DFT results

Q: What does scalar-relativistic r2SCAN give for a single gas-phase pair of neutral Mn and Re atoms (lowest electronic state found, spin-unrestricted)?
A: The expectation value of S² at a separation of 1.3 Å is 2.02, the expectation value of S² at a separation of 1.4 Å is 2.03, the expectation value of S² at a separation of 1.5 Å is 2.05, the expectation value of S² at a separation of 1.6 Å is 2.13, the expectation value of S² at a separation of 1.8 Å is 2.99 and the expectation value of S² at a separation of 2 Å is 4.65.

Q: What does scalar-relativistic r2SCAN give for a single gas-phase pair of neutral Ge and As atoms (lowest electronic state found, spin-unrestricted)?
A: The expectation value of S² at a separation of 0.6 Å is 0.75, the expectation value of S² at a separation of 0.7 Å is 0.76, the expectation value of S² at a separation of 0.8 Å is 0.75, the expectation value of S² at a separation of 0.9 Å is 0.75, the expectation value of S² at a separation of 1 Å is 0.75 and the expectation value of S² at a separation of 1.1 Å is 0.75.

Task: estimate the scalar-relativistic r2SCAN result for a single gas-phase pair of neutral Mg and I atoms (lowest electronic state found, spin-unrestricted).
Answer: expectation value of S² at a separation of 0.5 Å 3.77, expectation value of S² at a separation of 0.6 Å 0.76, expectation value of S² at a separation of 0.7 Å 0.75, expectation value of S² at a separation of 0.8 Å 0.75, expectation value of S² at a separation of 0.9 Å 0.75 and expectation value of S² at a separation of 1 Å 0.75

Q: What does scalar-relativistic r2SCAN give for a single gas-phase pair of neutral Se and Xe atoms (lowest electronic state found, spin-unrestricted)?
A: The expectation value of S² at a separation of 2.2 Å is 0.00, the expectation value of S² at a separation of 2.4 Å is 0.00, the expectation value of S² at a separation of 2.6 Å is 0.00, the expectation value of S² at a separation of 2.8 Å is 2.01, the expectation value of S² at a separation of 3 Å is 2.01 and the expectation value of S² at a separation of 3.25 Å is 2.01.

Task: estimate the scalar-relativistic r2SCAN result for an isolated pair of neutral Na and Pb atoms (lowest electronic state found, spin-unrestricted).
Answer: expectation value of S² at a separation of 2 Å 3.76, expectation value of S² at a separation of 2.2 Å 3.76, expectation value of S² at a separation of 2.4 Å 3.76 and expectation value of S² at a separation of 2.6 Å 3.76

Q: What does scalar-relativistic r2SCAN give for a single gas-phase pair of neutral Ga and Cd atoms (lowest electronic state found, spin-unrestricted)?
A: The expectation value of S² at a separation of 0.3 Å is 0.83, the expectation value of S² at a separation of 0.35 Å is 0.75, the expectation value of S² at a separation of 0.4 Å is 0.75, the expectation value of S² at a separation of 0.45 Å is 0.76, the expectation value of S² at a separation of 0.5 Å is 0.76 and the expectation value of S² at a separation of 0.6 Å is 0.76.

Task: estimate the scalar-relativistic r2SCAN result for a single gas-phase pair of neutral Ga and I atoms (lowest electronic state found, spin-unrestricted).
Answer: expectation value of S² at a separation of 2.2 Å 0.00

Q: What does scalar-relativistic r2SCAN give for a single gas-phase pair of neutral Rh and Os atoms (lowest electronic state found, spin-unrestricted)?
A: The expectation value of S² at a separation of 1.5 Å is 0.76, the expectation value of S² at a separation of 1.6 Å is 0.76, the expectation value of S² at a separation of 1.8 Å is 8.80, the expectation value of S² at a separation of 2 Å is 8.81 and the expectation value of S² at a separation of 2.2 Å is 8.83.

Q: What does scalar-relativistic r2SCAN give for a single gas-phase pair of neutral P and Sc atoms (lowest electronic state found, spin-unrestricted)?
A: The expectation value of S² at a separation of 0.45 Å is 2.01, the expectation value of S² at a separation of 0.5 Å is 2.01, the expectation value of S² at a separation of 0.6 Å is 2.01, the expectation value of S² at a separation of 0.7 Å is 2.01, the expectation value of S² at a separation of 0.8 Å is 12.04 and the expectation value of S² at a separation of 0.9 Å is 2.03.

Q: What does scalar-relativistic r2SCAN give for a single gas-phase pair of neutral K and Pd atoms (lowest electronic state found, spin-unrestricted)?
A: The expectation value of S² at a separation of 2 Å is 0.75 and the expectation value of S² at a separation of 2.2 Å is 0.76.

Q: What does scalar-relativistic r2SCAN give for an isolated pair of neutral Cr and Au atoms (lowest electronic state found, spin-unrestricted)?
A: The expectation value of S² at a separation of 0.7 Å is 3.78, the expectation value of S² at a separation of 0.8 Å is 3.78, the expectation value of S² at a separation of 0.9 Å is 3.78, the expectation value of S² at a separation of 1 Å is 3.78, the expectation value of S² at a separation of 1.1 Å is 3.78 and the expectation value of S² at a separation of 1.2 Å is 3.77.

Q: What does scalar-relativistic r2SCAN give for a single gas-phase pair of neutral P and Ir atoms (lowest electronic state found, spin-unrestricted)?
A: The expectation value of S² at a separation of 0.25 Å is 2.01, the expectation value of S² at a separation of 0.3 Å is 2.01, the expectation value of S² at a separation of 0.35 Å is 2.01, the expectation value of S² at a separation of 0.4 Å is 2.01, the expectation value of S² at a separation of 0.45 Å is 2.01 and the expectation value of S² at a separation of 0.5 Å is 2.01.